Y2Cu7Al [P-4m2, no. 115], lithium-for-copper substitution (site 2 of 5), site fraction 1/28
functional: DFT-r2SCAN
lattice parameter along the a axis: 3.817 Å
c-axis length: 10.97 Å
average distance from the dopant site to its 8 nearest neighbors: 2.596 Å
per-atom volume change ΔV/V_0: 0.414 %

HfMoZr6O16 [I222, no. 23]
functional: PBE0
highest spin moment of any atom: 1.671 μB

Sc3Hf3Ti2N8 [R-3m]
functional: SevenNet-0 (machine-learned potential)
elastic Debye temperature θ_D: 545.6 K

Mo2S2SeTe, 2D slab
functional: DFT-HSE06
remark: doubtful
valence band maximum below the vacuum level: 5.50 eV

TaPt2S2Se4 [Cm]
functional: DFT (LDA)
remark: doubtful: it includes the strain energy of another functional's geometry
formation energy per atom: -0.56 eV/atom

KAgCdSe2 [P-1, no. 2], bismuth-for-selenium substitution, site fraction 1/12
functional: DFT-HSE06
calculated widest gap in the density of states around E_F: 0.873 eV
calculated HOMO-LUMO energy gap ΔE_HL: 0.843 eV
net spin magnetisation per cell: 1 μB
highest spin moment of any atom: 0.287 μB

Sn6Se2S3 [C2, no. 5]
functional: DFT-r2SCAN
avg. distance from S to its 6 NNs: 2.929 Å
avg. distance from Se to its 6 NNs: 3.020 Å

CsPbBiCl6 [P312, no. 149]
functional: PET-OMat-S (machine-learned potential)
remark: without LO-TO splitting
maximum zone-center phonon frequency (no LO-TO splitting): 233 cm^-1

Sc3SiSe2 [Immm, no. 71], (010) surface, 10.8 Å slab
functional: MS-PBEl
electronic density of states near the Fermi level (within about 0.2 eV): 0.281 states/eV per atom

LaZnPO [P4/nmm, no. 129], (100) surface, 10.0 Å slab
functional: BEEF-vdW
valence band maximum below the vacuum level: 4.12 eV

RhPt5 [Cmmm, no. 65]
functional: DFT-PBEsol
lowest optical phonon frequency at Γ (imaginary shown as negative): 106.7 cm^-1

ZrTiAg [I4mm, no. 107], (100) surface, 9.3 Å slab
functional: DFT-r2SCAN
WF: 3.40 eV

Ag4Al3 [Fmmm, no. 69]
functional: SevenNet-0 (machine-learned potential)
V/N: 16.9 A^3/atom

1T-silicon ditelluride [P-3m1, no. 164], sodium-for-silicon substitution, site fraction 1/9
functional: r²SCAN+rVV10
electronic density of states near the Fermi level (within about 0.4 eV): 0.428 states/eV per atom

Y4SnC2Bi [P-6m2, no. 187], (11-20) surface, 7.2 Å slab
functional: HISS
remark: doubtful: it includes the strain energy of another functional's geometry
surface energy γ: 1.08 J/m^2

Li3UO4 [I4/mmm], (100) surface, 6.7 Å film
functional: DFT-HSE06
remark: doubtful: it includes the strain energy of another functional's geometry
surface energy γ: 0.74 J/m^2